bare cubic TaN(100), distorted, S atom (in SH; bonded to H, and to 2 Ta of the surface) of reacted H2S (split into SH (on Ta) and H (on Ta)), coverage 0.65 per nm² by r2SCAN+rVV10 (remark: the thin slab distorts; the surface is metastable, as it has a lower form; other products may be lower) -> r(S-H) 1.35 Å, minimum S–Ta bond distance to the substrate 2.62 Å, longest S–Ta bond length to the surface 2.63 Å, height along the surface normal, measured from the adsorbate-free slab's topmost heavy atom 1.7 Å
thermal atomic layer deposition of Mo on Mo(110) from MoF₆ and CH₃CH(CH₃)OH, with MoF₆ dosed first, doses: 10 Pa for 2 s then 100 Pa for 10 s, with 5 s purges by a mean-field microkinetic model on rev-vdW-DF2 (worse than guessing on published processes) (remark: this model missed its lab check; no growth of Mo, with solid MoF3 favoured; that may be false, as this functional puts deposition too far uphill) -> net Mo loading per cycle at T = 300 °C 0.00 atoms/nm², net Mo loading per cycle at T = 400 °C 0.00 atoms/nm²
gas-phase dissociative electron attachment e⁻ + SnF4(NMe3) → SnF4⁻ + NMe3 by B2GP-PLYP-D3(BJ)//ωB97X-D3(BJ) (remark: not checked against measurements) -> thermochemical onset at 0 K -0.92 eV
(110)-twinned MnP-type NiSi with Si replaced by Sn at the twin boundary, 2.94 solute atoms per nm² by LAK + Landauer transport (remark: the same calculation in r2SCAN missed its lab check on pure metals' clean boundaries; may not be converged) -> RA_doped − RA_clean 0.28 fΩ m², area-normalized resistance 1.46 fΩ m², ⟨R⟩, average electron reflection probability 46.7 %, Landauer G/A 0.3195 ×10¹⁵ S/m²
amorphous 10:1:1 indium-gallium-zinc oxide, O atom (bonded to 3 In and 1 Ga; 3.96 Å from the defect) at interstitial H (charge +1; as a hydroxyl; nearest metals Zn at 2.4 Å, In at 2.6 Å, Ga at 2.6 Å, In at 2.7 Å and In at 2.8 Å) by HSE06 on r2SCAN geometries (remark: such values missed their lab check; a learned potential made the glass) -> ¹⁷O quadrupolar coupling constant C_Q 2.85 MHz
Ru(C2H5)Cp(CO) adsorbed on Ru(0001) by optB88-vdW//rev-vdW-DF2 (remark: the same calculation in rev-vdW-DF2 missed its lab check; some starts fell apart, so it may be short-lived) -> formation energy w.r.t. Ru(s) + CH₄(g) + H₂O(g) + H₂(g) 7.06 eV
methylated amorphous SiO₂ with 2.8 Si-CH₃/nm² and 1.4 OH/nm² (model of SiOCH), reaction O-H* + Ru(dmbd)(CO)3 → O-Ru(CO)3(dmbd·H)* (Ru(dmbd)(CO)3 = tricarbonyl(2,3-dimethylbutadiene)ruthenium) at a full inhibitor layer of bis(dimethylamino)dimethylsilane (bound by SiMe2(NMe2)2 + H* → SiC4H12N* + C2H7N; 0.7 per nm²), 1.45 nm² cell by rev-vdW-DF2//r2SCAN+rVV10 (remark: not checked against measurements; one patch of a glass that a learned potential made; the slab may have a lower form) -> ΔE‡ relative to the separated reactants 2.66 eV, ΔE‡ (from the adsorbed state) 3.19 eV, transition-state energy difference between the inhibited and uninhibited surfaces (inhibited − uninhibited, each at its best site) 2.06 eV, adsorbed-product state energy with respect to the isolated reactants 1.98 eV
the gas-phase reaction Sn(CF3)4 → Sn(CF3)3 + CF3 by PBE0-D3(BJ) -> Sn-C bond distance to the departing ligand in the reactant complex 2.209 Å, total Wiberg-Mayer bond order to the leaving ligand 0.79, relaxed bond stiffness (inverse compliance) of the bond being cleaved 186 N/m, QTAIM charge of the leaving ligand in the reactant -0.40 e, electronic dissociation energy to frozen fragments 262 kJ/mol
InGaZnO₄ with an amorphous structure, O atom (neighbours Ga at 1.84 Å (which has 4 O), Zn at 1.89 Å (2 O), Zn at 1.98 Å (4 O); 3.25 Å from the defect) at an O vacancy holding one H (charge +1; as H on metal; the missing O was bonded to 1 Ga and 2 Zn; nearest metals Zn at 1.8 Å, Zn at 2.6 Å, Ga at 3.5 Å, Zn at 3.6 Å and Zn at 3.6 Å) by r2SCAN ΔSCF (remark: not checked against measurements; a learned potential made the glass; includes a lasting rearrangement of the glass; without the cell's charged background, about 0.2 eV higher per unit of positive charge) -> E_B(O 1s) − ⟨E_B(O 1s, defect-free film)⟩ 0.74 eV
uncovered (111) face of rhodium, O atom (bonded to O, and to 2 Rh of the surface) of intact adsorbed O2, coverage 1.01 per nm² by PBEsol ΔSCF on r2SCAN+rVV10 geometries (remark: not checked against measurements) -> ΔBE(O 1s) vs. O bonded to 2 H in gas-phase H₂O, after adding the work function Φ of the adsorbate-free surface -3.06 eV
fourth intermediate in the aqueous cleavage of the Ge-Sn bond of GeF3-SnH3 (a cluster model of GeSn) by HF, 3 further explicit waters, etchant at 1 mol/L, associative path; at this point: with the bond broken and a new group on the center by ωB97M-V/SMD//B3LYP-D4 -> q_IAO(central Ge) 1.94 e, IAO charge on the leaving Sn 0.03 e, Wiberg bond index of the newly formed Ge–O bond 0.70
F/Cu(110) with 5.6 F atoms nm⁻² adsorbed on the originally clean surface, 0.72 nm² cell by r2SCAN+rVV10 -> mean net atomic charge (Bader) of added F with 2 Cu neighbours -0.68 e, mean length of the F-Cu bonds formed by added F with Cu coordination number 2 1.906 Å
amorphous 1:2:1 indium-gallium-zinc oxide, O atom (bonded to 2 Ga and 1 Zn at 1.83 to 2.03 Å), defect-free, quenched sample 4 by r2SCAN with semicore states (remark: such values missed their lab check; a learned potential made the glass) -> ¹⁷O quadrupolar coupling constant C_Q -5.53 MHz
amorphous 3:1:2 indium-gallium-zinc oxide, O atom (bonded to 2 In and 2 Zn; 3.24 Å from the defect) at an O vacancy (charge +2; the missing O was bonded to 3 In and 1 Ga; nearest metals Ga at 2.2 Å, In at 2.3 Å, In at 2.4 Å, In at 2.5 Å and Zn at 3.2 Å) by DFT (r2SCAN) (remark: not checked against measurements; a learned potential made the glass; without the cell's charged background, about 0.2 eV higher per unit of positive charge; with the core hole its sign may differ) -> O 1s XPS binding energy shift (initial-state approximation) referenced to the mean of all O sites in the defect-free film 0.50 eV, O 1s binding energy shift without final-state effects, relative to the same atom in the absence of the defect 0.11 eV
polar o-HfO₂ co-doped on the cation sublattice with Sc (3.12%) and Ta (3.12%), stress-free, one quasi-random Hf30ScTaO64 cell, uniform polarization reversal with the polar and spacer layers swapping roles by DFT (PBEsol) (remark: not checked against measurements) -> barrier height for polarization switching 83.7 meV per formula unit, ΔE(reversed − initial), same dopant site occupancy -0.1 meV per formula unit, c-axis spontaneous polarization, half the polarization change on switching 54.4 μC cm⁻²
MoP (molybdenum monophosphide) in P6̄m2, freestanding 0.63-nm-diameter nanowire oriented along the [101̄0] direction, 12 atoms per repeat, as Mo6P6 by PBEsol + non-self-consistent spin-orbit coupling on rescaled r2SCAN geometries (remark: partly reconstructed from the ideal cut) -> smeared DOS at E_F (Fermi level inside the gap) 0.372 states/(eV atom)